1. rhombohedral O6Pb2TiZr (space group R3m), substitutional Be impurity at the Zr site: r²SCAN with HSE06 band edges (remark: a further charge may be stable) highest stable charge state 0.00 e, lowest stable charge state -2 e
2. stibnite S3Sb2 (space group Pnma), substitutional Li impurity at the Sb site, Wyckoff position 4c, coordinated by 6 S at an average distance of 2.84 Å: HSE06 (remark: a further charge may be stable; a lower state may be missing) highest stable charge state 0.00 e, lowest stable charge state -2 e
3. rock-salt PbSe (space group Fm-3m), Pt on Pb's site: r²SCAN+rVV10 with HSE06 band edges (remark: a further charge may be stable; a charge may not be stable; a lower state may be missing; this method missed its lab check) highest stable charge state 2 e
4. rhombohedral BaO3Ti (space group R3m), substitutional W impurity at the Ti site: DD-RSH-CAM (remark: a further charge may be stable) highest stable charge state 2 e, lowest stable charge state 0.00 e
5. B1 PbS, substitutional C impurity at the S site: r²SCAN+rVV10 with HSE06 band edges (remark: a charge may not be stable; a further charge may be stable; this method missed its lab check) highest stable charge state 2 e, lowest stable charge state -2 e
6. Al2MgO4 spinel, substitutional Cd impurity at the Al site: r²SCAN with HSE06 band edges (remark: a further charge may be stable; this method missed its lab check) highest stable charge state 0.00 e, lowest stable charge state -1 e
7. Al7BN8 (space group Cm), Pb on Al's site, an ordered alloy, on the 4b site with 4 N neighbours at a mean 1.90 Å: HSE06 (remark: a further charge may be stable; this method missed its lab check) highest stable charge state 1 e
8. MgZn3Se4 (space group P-43m), Pd on Mg's site, an ordered alloy: r²SCAN with HSE06 band edges highest stable charge state 1 e, lowest stable charge state -1 e
9. Al8SbAs7 (space group F-43m), Mn on Al's site, an ordered alloy, on the 16e site with 3 As + 1 Sb neighbours at a mean 2.49 Å: r²SCAN with HSE06 band edges (remark: a further charge may be stable; this method missed its lab check) highest stable charge state 0.00 e, lowest stable charge state -1 e
10. rhombohedral Bi2Se3 (space group R-3m), Zr on Bi's site: r²SCAN+rVV10 with HSE06 band edges (remark: a further charge may be stable; this method missed its lab check) highest stable charge state 1 e, lowest stable charge state 0.00 e
11. zinc-blende SZn (space group F-43m), substitutional Ag impurity at the Zn site: HSE06 (remark: a charge may not be stable; a lower state may be missing; a further charge may be stable) highest stable charge state 1 e, lowest stable charge state -1 e
12. InAl3P4 (space group P-43m), Au on In's site, an ordered alloy: r²SCAN with HSE06 band edges highest stable charge state 1 e, lowest stable charge state -2 e
13. 2H-MoTe2 (space group P63/mmc), Sc on Mo's site: DD-RSH-CAM (remark: this method missed its lab check) highest stable charge state 0.00 e, lowest stable charge state -2 e
14. monoclinic Al7InN8 (space group Cm), substitutional Nb impurity at the Al site, ordered alloy, Wyckoff position 4b, coordinated by 4 N at an average distance of 1.90 Å: DD-RSH-CAM highest stable charge state 2 e
15. tetragonal MgSe2Zn (space group P-4m2), substitutional Rh impurity at the Mg site, chemically ordered alloy: r²SCAN+rVV10 with HSE06 band edges (remark: a charge may not be stable) highest stable charge state 2 e
16. Ga7AlAs8 (space group F-43m), Li on Al's site, an ordered alloy: DD-RSH-CAM (remark: a further charge may be stable) highest stable charge state 0.00 e, lowest stable charge state -2 e